With hybrid DFT (HSE06), we obtain for Nb2O5 (C2/c) a theoretical band gap of 3.6 eV. Measurements on Nb2O5 (phase not stated) find a band gap of 3.4 eV (approximate).
Calculations on MgSc5Nb6O24 (P-1) with DFT (r2SCAN) yield a theoretical band gap of 3.5 eV.
Calculations on WMoSe2S2 (P-6m2, No. 187) with r²SCAN+rVV10 yield a shear modulus of 31 GPa and a Young's modulus of 78 GPa.
With DFT (r2SCAN), we obtain for MgScReN4 (Pnma, No. 62) a shear modulus of 69 GPa and a Young's modulus of 178 GPa.
With DFT (r2SCAN), we obtain for Na2Si2O3Se2 (P321, No. 150) a formation energy of -2.0 eV per atom.
Calculations on silver at the strontium position (Ag_Sr) in BaSr5O6 (C2/m, No. 12) with r²SCAN, against HSE06's band edges yield a defect's donor level, below the conduction-band bottom of 3.61 eV, a defect's deepest level, from the nearer band edge of 1.42 eV and a height of Ag's acceptor level above the valence-band top of 1.42 eV.
With DFT (r2SCAN), we obtain for a (0001)-oriented NbRe2N2 surface (P6_3/mmc, No. 194) a surface energy of 2.4 J/m².
Calculations on a neutral missing tin atom (v_Sn) in CuAl2Sn2As5 (C2, No. 5) with DFT (r2SCAN) yield a change of the net moment by a vacancy of 0.00 μB.
With DFT (r2SCAN), we obtain for a (221)-oriented Ti4Os5Ge surface (P2_1/m, No. 11) a work function of 4.7 eV.
With DFT (r2SCAN), we obtain for a (111)-oriented LiPa3O8 surface (Pm-3m, No. 221) a surface energy of 0.8 J/m².
Calculations on a (010)-oriented MgAs2O6 surface (C2/c, No. 15) with DFT (r2SCAN) yield a surface energy of 0.8 J/m².
Calculations on RbKBa4O5 (P2/m) with r²SCAN+rVV10 yield a magnetic moment of 0.0 μB per atom.
Calculations on MnFe6Ga6 (Immm, No. 71) with DFT (r2SCAN) (remark: another defect is cheaper) yield an energy of the cheapest swap of two unlike atoms of 0.89 eV.
With r²SCAN+U, we obtain for NaCrMo2O8 (C2/c, No. 15) a theoretical band gap of 2.9 eV.
With PBEsol against the same mixture relaxed again, we obtain for C15 ThIr2 (compare: mixture) an energy in PBEsol above the mixture of its competing phases of -36 meV per atom.
Calculations on KY4Th3As6Te2 (R-3m, No. 166) with DFT (r2SCAN) yield a volume of 28 Å³ per atom.
Calculations on the (103) surface of LiAlGeO4 (P4122) with DFT (r2SCAN) yield a surface energy of 1.6 J/m².
With DFT (r2SCAN), we obtain for cubic Laves phase PrPt2 (remark: 4f moments left out) a magnetic moment of 0.0 μB per atom.
With DFT (r2SCAN), we obtain for LaPd3Au2 (P6/mmm, No. 191) a formation energy of -0.7 eV per atom.
Calculations on RbGaSe3 (Cc, No. 9) with r²SCAN+rVV10 yield a shear modulus of 7 GPa and a Young's modulus of 20 GPa.
Calculations on the (210) surface of Ni4GeB (Pnma) (no spin) with DFT (r2SCAN) yield a surface energy of 1.8 J/m².
Calculations on Yb3Ga2Si3O12 (Ia-3d, No. 230) with DFT (r2SCAN) yield a formation energy of -2.9 eV per atom.
With DFT (r2SCAN), we obtain for TiVB2C (R-3m, No. 166) a bulk modulus of 283 GPa.
Calculations on a (001)-oriented VNi5 surface (P2/m, No. 10) with RPBE (remark: on (001), next to Ni) yield a barrier to splitting gaseous CO2 in RPBE of 1.23 eV, a transition-state energy for splitting CO2 in RPBE of 1.23 eV and an energy of CO2's fragments side by side in RPBE of 0.30 eV.